1. RbKAlF5 (space group Pmmm): DD-PBE0 calculated largest energy gap near the Fermi level 12.68 eV, calculated ε(lowest unoccupied) − ε(highest occupied) 12.68 eV